Calculated properties

crystal & space group & case & functional & remark & result \\
\hline
LaNi$_2$S$_6$Y & P4/mmm, no. 123 & - & DFT (PBE) & - & crystallographic density D$_x$ 4.853 g/cm3; average nearest-neighbour interatomic distance 2.425 Å; lattice parameter a 4.491 Å; c-axis lattice parameter 9.121 Å; average distance from the S site to its 2 nearest neighbors 2.270 Å \\
Li4AlGa3O8 & P1 & -1.2% biaxial strain in the (001) plane & PET-OMAD-S+D3(BJ) (machine-learned potential) & - & strain energy 1.539 meV/atom; mean in-plane normal stress in the tension-positive convention -1.951 GPa \\
HfMg$_2$O$_6$Sn & I4/m, no. 87 & - & HSE06@PBE & - & calculated band gap 3.72 eV \\
Fe5Ni & R-3m & +0.8% biaxial strain in the (11-20) plane & DFT (PBE) & doubtful: the average over energy may be far from the value at the Fermi level itself, and can even change the other way & D(E) averaged from about 0.2 eV below to about 0.2 eV above E$_F$ 0.942 states/eV per atom; spin polarization P close to the Fermi level -52.36 % \\